First-principles data

hexagonal KZnSb (P63/mmc) by HSE06 -> calculated bandgap energy 1.36 eV
rhombohedral In2Ga3NAs4 (R3m), (0001) in-plane biaxial strain of +1% by r2SCAN+rVV10 -> ΔE vs. the undeformed cell 2.162 meV/atom, ⟨σ∥⟩ (tension positive) 1.564 GPa
orthorhombic Sc3SiTe2 (Immm) by rev-vdW-DF2 -> DOS near EF (about ±0.2 eV) 0.414 states/eV per atom
monoclinic Hf3NbPd8 (C2/m), same cell size and shape as NbV3Pd8 by r²SCAN -> lowest zone-center optical phonon frequency (negative if imaginary) 98.89 1/cm
BaNiSn3 (I4mm) by PET-OMat-S (machine-learned potential) -> formation energy -0.48 eV/atom
AuIn2 (Fm-3m) by PBEsol+SOC -> DOS near EF (about ±0.2 eV) 0.351 states/eV per atom, mean magnitude of the group velocity on the Fermi surface 11.07 10⁵ m/s
tetragonal Cs2MoOBr5 (I4mm) by mTASK (remark: doubtful) -> average electron effective mass 2.94 mₑ
cubic HfPtSi (F-43m) by PET-OMAD-S (machine-learned potential) -> incompressibility 155 GPa
tetragonal Ag4CuAu3P4 (I-42m) by MACE-MPA-0 (machine-learned potential) -> volume 18.0 A^3/atom
monoclinic BaNbSbO6 (Cm) by DD-r2SCANH -> calculated smallest direct gap 5.928 eV
monoclinic VP4 (C2/c) by PBEsol+SOC -> DOS near EF (about ±0.2 eV) 0.448 states/eV per atom
monoclinic Y2Cu2Te3S (Cm) by PBEsol -> crystallographic density Dx 6.074 g/cm³, average nearest-neighbor distance ⟨dNN⟩ 2.533 angstrom, cell parameter a 15.18 angstrom, unit cell dimension b 4.110 angstrom, lattice parameter c 7.150 angstrom, β angle of the conventional unit cell 118.1 degrees
orthorhombic Zr4N3 (Cmmm) by HSE06 -> volume 13.6 A^3/atom
MgAgIn (F-43m) by optPBE-vdW -> DOS near EF (about ±0.2 eV) 0.422 states/eV per atom, mean magnitude of the group velocity on the Fermi surface 10.48 10⁵ m/s, Voigt–Reuss–Hill shear modulus 13.18 GPa, Hill Young's modulus EH 36.20 GPa, C11 63.30 GPa, C12 39.93 GPa
Ge2SiN4 (Fd-3m), +3% biaxial strain in the (111) plane, other dimensions held by HSE06 -> calculated smallest direct gap 2.603 eV
tetragonal CoSn2 (I4/mcm), uniaxial [100] strain of +2.4% by HSE06 -> DOS near EF (about ±0.2 eV) 0.319 states/eV per atom, ΔE vs. the undeformed cell 6.630 meV/atom, uniaxial tensile stress (negative in compression) 4.796 GPa
orthorhombic VW (Cmme) by PBEsol (remark: without LO-TO splitting) -> highest-frequency Γ mode without LO–TO splitting 283 1/cm
monoclinic YScIn2N4 (C2/m) by PBEsol -> low-frequency dielectric constant 48.5
AgCuCo2O4 (P-6m2) by PBEsol -> volume 10.2 A^3/atom
tetragonal LiIn2SbTe2 (I-4m2) by PBEsol+D3(BJ) -> volume 31.4 A^3/atom
Pd4CuIn (P3m1), on the lattice of Ag4CuIn by MS1 -> electron spin polarization in an energy window around EF -35.74 %, largest local spin magnetic moment μ_spin 0.381 μB
monoclinic WP2 (C2/m), uniaxial [100] strain of +3% by PET-MAD-S 1.6 (machine-learned potential) -> lowest zone-center optical phonon frequency (negative if imaginary) 130.8 1/cm
2H-SiC, +3% shear deformation between [1-100] and [11-20] by r2SCAN+D4 -> calculated smallest direct gap 4.371 eV; vs observed: unstrained SiC (3C, F-43m): smallest direct gap = 6.0 eV (298 K)
orthorhombic BaSrCa2Zn2Te6 (Amm2) by HSE06 -> hole effective mass mh* harmonically averaged over directions 0.390 mₑ, frequency of the highest optical mode at Γ in the computed cell 199.2 1/cm, E_mix (ref. BaCaZnTe3 and SrCaZnTe3, both Cmcm) 2.221 meV/atom